perovskite CaTiO3 with 1 Na for Ca and 1 Nb for Ti in 8 formula units, one quasi-random cell, stress-free, space group P1, pseudocubic axes a ≤ b ≤ c; DFT (LDA) (remark: the same calculation in r2SCAN+rVV10 missed its lab check; the perovskite cell's tilts and polarity may come from its cation order; the cell is polar, so this may be a frozen ferroelectric's response); soft-mode frequency (E ∥ a) 88 1/cm; soft TO mode frequency for E ∥ b 65 1/cm; soft phonon frequency for polarization along c 127 1/cm; fractional soft-mode contribution to ε_ion along a 0.22; Δε_soft/ε_ion along b 0.48; soft-mode dielectric strength normalised to the sum over all polar phonons (E ∥ c) 0.19
perovskite SrZrO3:(Bi,K) with 1 Bi and 1 K on the Sr sublattice, 8 formula units, zero-stress geometry in P1, lowest-energy atomic arrangement found, axes chosen so that apc ≤ bpc ≤ cpc; DFT-PBEsol (remark: the same calculation in r2SCAN+rVV10 missed its lab check; functionals give different space groups; the cell is polar, so this may be a frozen ferroelectric's response); soft-mode frequency (E ∥ a) 37 1/cm; soft TO mode frequency for E ∥ b 37 1/cm; soft phonon frequency for polarization along c 37 1/cm; fractional soft-mode contribution to ε_ion along a 0.17; Δε_soft/ε_ion along b 0.36; soft-mode dielectric strength normalised to the sum over all polar phonons (E ∥ c) 0.11
perovskite BaTiO3:(Bi,K) with 1 Bi and 1 K on the Ba sublattice, 8 formula units, stress-free monoclinic Cm phase, most stable ordering found, pseudocubic frame with a ≤ b ≤ c; DFT-PBEsol (remark: the same calculation in r2SCAN+rVV10 missed its lab check; functionals give different space groups; the cell is polar, so this may be a frozen ferroelectric's response); soft-mode frequency (E ∥ a) 46 1/cm; soft TO mode frequency for E ∥ b 46 1/cm; soft phonon frequency for polarization along c 148 1/cm; fractional soft-mode contribution to ε_ion along a 0.41; Δε_soft/ε_ion along b 0.41; soft-mode dielectric strength normalised to the sum over all polar phonons (E ∥ c) 0.11
rock-salt MgO with 1 Ti on Mg sites and 1 Mg vacancy in a 16-formula-unit supercell, lowest-energy config. found, stress = 0, SG I4/mmm, pseudocubic a ≤ b ≤ c; DFT-PBEsol (remark: the same calculation in r2SCAN+rVV10 missed its lab check); soft-mode frequency (E ∥ a) 229 1/cm; soft TO mode frequency for E ∥ b 229 1/cm; soft phonon frequency for polarization along c 314 1/cm; fractional soft-mode contribution to ε_ion along a 0.25; Δε_soft/ε_ion along b 0.25; soft-mode dielectric strength normalised to the sum over all polar phonons (E ∥ c) 0.33
(Ba, Zr) co-substituted perovskite SrTiO3 (1 Ba on Sr sites and 1 Zr on Ti sites per 8 formula units), one quasi-random cell, stress-free, space group R3, pseudocubic axes a ≤ b ≤ c; DFT (LDA) (remark: the same calculation in r2SCAN+rVV10 missed its lab check; the cell is polar, so this may be a frozen ferroelectric's response; omits the quantum motion that keeps real SrTiO3 non-polar); soft-mode frequency (E ∥ a) 85 1/cm; soft TO mode frequency for E ∥ b 85 1/cm; soft phonon frequency for polarization along c 85 1/cm; fractional soft-mode contribution to ε_ion along a 0.12; Δε_soft/ε_ion along b 0.12; soft-mode dielectric strength normalised to the sum over all polar phonons (E ∥ c) 0.12
anatase cell of 12 TiO2 units with 2 Zn and 4 Sb occupying Ti positions, lowest arrangement found, stress-free, space group Cc, the ideal anatase cell's axes a ≤ b; r2SCAN+rVV10 (remark: this method missed its lab check); soft-mode frequency (E ∥ a) 264 1/cm; soft TO mode frequency for E ∥ b 100 1/cm; soft phonon frequency for polarization along c 380 1/cm; fractional soft-mode contribution to ε_ion along a 0.31; Δε_soft/ε_ion along b 0.14; soft-mode dielectric strength normalised to the sum over all polar phonons (E ∥ c) 0.20